Computed values

Within r²SCAN, L12 Fe3Al is found to have a density of 6.68 g/cm³, an energy above competing phases of 12 meV/atom, a cohesive energy of 4.57 eV/atom and a states at Fermi level of 0.38 per eV per atom. Experiment gives Fe3Al (Fm-3m) a density of 6.7 g/cm³.

Within the study of a defect (r2SCAN, against HSE06's band edges, with one trapped carrier's self-interaction removed), Ga_Sn in O10 Sn3 Ti2 (Cmm2) is found to have a dopant's formation energy in mid-gap of 0.44 eV.

Within r²SCAN, C3 Ti2 V1 (P-3m1) is found to have a mean linear thermal expansion at 300 K in the full quasi-harmonic approximation by r2SCAN of 6.8 10⁻⁶/K and a share of the positive part of the expansion at 300 K that modes with a negative Grüneisen parameter cancel, by r2SCAN of 0.00 %.

Within r²SCAN, As15 Mg1 Zr16 (Im-3m) is found to have a volume of 20.5 Å³ per atom.